Computed values

At the r2SCAN+rVV10 level, the etch step (*O)3SiCl + HF(g) → (*O)3SiF + HCl(g) (HF replacing Cl) on (101)-oriented α-cristobalite SiO₂ with 4.9 single surface silanol groups per square nanometer (1.63 nm² cell) shows a position of the slab's highest occupied electronic level after the step and loss of any gaseous product (vacuum level set to zero) of -8.21 eV, a lowest unoccupied energy level of the slab relative to vacuum after the reaction step and removal of any gaseous product of -1.52 eV and an outward surface dipole change per cell from before to after the step, with any gas-phase product removed of 0.07 e Å.

According to r2SCAN+rVV10, the etch step (*Si)2(*SiH)Si(NH2) + HF(g) + HF(g) → (*Si)2SiF(NH2) + *SiH2 + HF(g) (HF breaking the Si-Si dimer bond, with a second HF as the proton's relay) on Si(100)-(2×1), with one NH2 and one H on each dimer, and every NH2 on the same side of the row (1.18 nm² cell) (remark: its k-points omit Γ, so the gap may be too wide) has an E_HOMO − E_vac of the slab before reaction of -4.54 eV, an energy of the lowest unoccupied state of the initial slab, referenced to vacuum of -3.02 eV, a position of the slab's highest occupied electronic level after the step and loss of any gaseous product (vacuum level set to zero) of -4.53 eV and a lowest unoccupied energy level of the slab relative to vacuum after the reaction step and removal of any gaseous product of -2.91 eV.